Simulation summary

[DFT (r2SCAN)] Fe3Co2Ni (P3m1), (11-20) surface, 4.9 Å film (remark: not the ground state): mean density of states in a window of roughly ±0.2 eV centred on EF = 0.697 states/eV per atom, spin polarisation near the Fermi level = -57.62 %, highest spin moment of any atom = 3.245 Bohr magnetons
[DFT (r2SCAN)] rubidium indium iodide RbIn4I5 (I4/m, No. 87): CBM effective mass = 0.40 m_0
[hybrid DFT (HSE06)] titanium platinum nickel silicide Ti3Pt2NiSi3 (P3m1, No. 156), neutral Pt monovacancy (VPt) (site 2 of 2), cell size N_atoms = 36: calculated widest band gap in the vicinity of the Fermi level = 0.885 eV, calculated HOMO-LUMO gap = 0.885 eV
[r2SCAN-L] CrZrCN (R3m, No. 160), neutral H interstitial defect (H_i), cell size N_atoms = 28 (remark: not the ground state): mean density of states in a window of roughly ±0.4 eV centred on EF = 0.284 states/eV per atom, spin polarisation near the Fermi level = 41.30 %, total magnetic moment per cell = 18.79 Bohr magnetons, highest spin moment of any atom = 2.639 Bohr magnetons
[DFT (LDA)] zirconium titanium nickel antimonide Zr2TiNi4Sb4 (I-42m, No. 121), neutral Ti-on-Zr antisite (TiZr), 33-atom host supercell, chemical potentials taken from the elemental phases (remark: doubtful: it includes the strain energy of another functional's geometry): ΔEf = 0.60 eV
[mBEEF] GeSi5 (010) (P2_1/m, No. 11), H-passivated thin film, t = 3.9 Å: calculated Eg = 2.54 eV
[DFT (r2SCAN)] L12 TaRh3 (111) (Pm-3m, No. 221), 6.7 Å thick: mean density of states in a window of roughly ±0.2 eV centred on EF = 0.954 states/eV per atom
[DFT-PBEsol] intermetallic Mg5Rh6Bi, film, in (010) orientation,, approximately 13 Å thick, {110} in cubic notation, with lithium replacing the outermost magnesium: ⟨dNN⟩ = 2.618 Å, separation of the outermost nuclei along the surface normal = 11.32 Å, substituent–host nearest-neighbor distance in the film = 2.593 Å
[TASK] Ga2SiGeO6 (P31m): calculated Eg = 4.64 eV
[HISS] intermetallic Hf4Ru3Ir (I4/mmm, No. 139): mean density of states in a window of roughly ±0.2 eV centred on EF = 0.361 states/eV per atom
[DFT-PBEsol] Nb4GaC3 (P63/mmc), P substituting for C (site 1 of 2), 4.17% P: mean density of states in a window of roughly ±0.4 eV centred on EF = 0.314 states/eV per atom
[HISS] Ba2AuCuAs2 (P-6m2), Pb substituting for Cu, 1 in 4: mean density of states in a window of roughly ±0.4 eV centred on EF = 0.131 states/eV per atom
[DFT-PBEsol] intermetallic UPtAl (P-62m, No. 189), neutral Pt monovacancy (VPt) (next to 3 Al and 6 U), 27-atom host supercell, chemical potentials taken from the elemental phases: ΔEf = 2.52 eV
[DFT (LDA)] Ta2Co3Au2 (R-3m), (0001) surface, 19.9 Å film (remark: doubtful: it includes the strain energy of another functional's geometry): surface energy per unit area = 1.63 J/m²
[DFT (r2SCAN)] intermetallic NiAgCu5 (R3m, No. 160): formation energy from the elements = 0.11 eV atom⁻¹
[r2SCAN+D3(BJ)] titanium tungsten molybdenum sulfide Ti2WMoS8 (Pmm2, No. 25), neutral Mo-on-Ti antisite (MoTi) (site 1 of 2), cell size N_atoms = 24: mean density of states in a window of roughly ±0.4 eV centred on EF = 0.472 states/eV per atom